When YScN2 in R-3m is calculated with HSE, the theoretical smallest valence-to-conduction band separation at the same k-point is 1.70 eV, the theoretical Eg (with SOC) is 0.93 eV, the calculated density is 5.21 g cm⁻³ and the energy above the convex hull of competing phases is 58 meV/atom.